Calculated properties

r²SCAN run on Ta4Ru3Al [P4/mmm], (1 1 0) surface, 4.2 Å thick finished: mean distance to the nearest neighbour = 2.565 Å, distance between the film's outermost nuclei = 2.351 Å, shortest distance between two atoms = 2.493 Å
GGA-PBEsol run on Pd2Te, (001) film, about 12 Å thick, with Ag for the outermost Pd finished: mean distance to the nearest neighbour = 2.746 Å, height between the outermost atoms = 11.29 Å, distance from a replaced site to the nearest atom of the rest of the film = 2.849 Å
r²SCAN run on HfCu2Si2 [I4/mmm], (1 0 0) surface, 5.5 Å thick finished: mean distance to the nearest neighbour = 2.396 Å, distance between the film's outermost nuclei = 4.015 Å, shortest distance between two atoms = 2.286 Å
r²SCAN run on CaZn2Al2 [P4/nmm], (1 1 0) surface, 8.3 Å thick finished: mean distance to the nearest neighbour = 2.668 Å, distance between the film's outermost nuclei = 6.722 Å, shortest distance between two atoms = 2.492 Å
GGA-PBEsol run on MnAl4 [I4/m], (1 1 0) surface, 4.4 Å thick finished: mean distance to the nearest neighbour = 2.593 Å, distance between the film's outermost nuclei = 3.262 Å, shortest distance between two atoms = 2.562 Å
GGA-PBEsol run on NiF3, slab model of the (11-20) surface, ca. 10 Å thick, outermost fluorine exchanged for bromine finished: mean distance to the nearest neighbour = 1.913 Å, height between the outermost atoms = 14.05 Å, distance from a replaced site to the nearest atom of the rest of the film = 2.518 Å
HSE run on Mg2AgAlS4 [I-42m], (1 0 0) surface, 8.5 Å thick finished: mean distance to the nearest neighbour = 2.295 Å, distance between the film's outermost nuclei = 8.686 Å, shortest distance between two atoms = 2.176 Å
HSE run on Sr4CaS5 [I4/mmm], (100) surface, 6.3 Å film finished: mean distance to the nearest neighbour = 2.909 Å, distance between the film's outermost nuclei = 4.202 Å, shortest distance between two atoms = 2.818 Å
r²SCAN run on MoRhCo2 [P3m1], (11-20) surface, 5.3 Å thick finished: mean distance to the nearest neighbour = 2.447 Å, distance between the film's outermost nuclei = 4.034 Å, shortest distance between two atoms = 2.350 Å
HSE run on double perovskite Ba2CaWO6 [Fm-3m], (1 1 0) surface, 5.9 Å thick finished: mean distance to the nearest neighbour = 2.089 Å, distance between the film's outermost nuclei = 5.059 Å, shortest distance between two atoms = 1.791 Å
GGA-PBEsol run on Cu4As [I4/m], (100) surface, 8.7 Å film finished: mean distance to the nearest neighbour = 2.473 Å, distance between the film's outermost nuclei = 7.523 Å, shortest distance between two atoms = 2.420 Å
GGA-PBEsol run on Ir2Ni, slab model of the (001) surface, thickness ≈ 12 Å, indexed as {110} in the underlying cubic cell, Pd substituted for the outermost Ir finished: mean distance to the nearest neighbour = 2.576 Å, height between the outermost atoms = 10.35 Å, distance from a replaced site to the nearest atom of the rest of the film = 2.571 Å
GGA-PBEsol run on Zr5RuFe4 [P4/mmm], (1 0 1) surface, 6.2 Å thick finished: mean distance to the nearest neighbour = 2.576 Å, distance between the film's outermost nuclei = 5.342 Å, shortest distance between two atoms = 2.435 Å
r²SCAN run on NaReF6 [Fm-3m], (0 0 1) surface, 4.2 Å thick finished: mean distance to the nearest neighbour = 1.932 Å, distance between the film's outermost nuclei = 3.711 Å, shortest distance between two atoms = 1.856 Å
HSE run on InSnI3 [C2/m], (1 1 0) surface, 17.2 Å thick finished: mean distance to the nearest neighbour = 3.045 Å, distance between the film's outermost nuclei = 16.45 Å, shortest distance between two atoms = 2.891 Å
r²SCAN run on MgScGa [Pnma], (0 0 1) surface, 16.6 Å thick finished: mean distance to the nearest neighbour = 2.760 Å, distance between the film's outermost nuclei = 15.73 Å, shortest distance between two atoms = 2.674 Å